the gas-phase protolysis SiI(OCH3)3 + HI → SiI2(OCH3)2 + CH3OH; ωB97M-V//ωB97X-D3(BJ); Eckart tunneling coefficient of the highest-lying transition state at 100 °C 1; Eckart tunneling coefficient of the highest-lying transition state at 200 °C 1; Eckart tunneling coefficient of the highest-lying transition state at 300 °C 1; Eckart tunneling coefficient of the highest-lying transition state at 400 °C 1
gas-phase formation of Ti(CH3O)4 and HF from Ti(CH3O)3F and CH3OH by protonolysis; ωB97M-V//ωB97X-D3(BJ); Eckart tunneling coefficient of the highest-lying transition state at 100 °C 1; Eckart tunneling coefficient of the highest-lying transition state at 200 °C 1; Eckart tunneling coefficient of the highest-lying transition state at 300 °C 1; Eckart tunneling coefficient of the highest-lying transition state at 400 °C 1